Computed values

Compound	Symmetry	System	Method	Result
InSbSSe2	P3m1	+1% uniaxial strain along [11-20], other dimensions held	LDA	elastic strain energy 0.463 meV atom⁻¹; σ_uniaxial (tensile > 0) 0.900 GPa; mh* (harmonic average over directions) 0.501 m_0
Hf6CN2	P-31m	-1.5% biaxial strain in the (10-10) plane, other dimensions held	SevenNet-0 (machine-learned potential)	elastic strain energy 9.193 meV atom⁻¹; average in-plane normal stress (+ tensile, − compressive) -6.463 GPa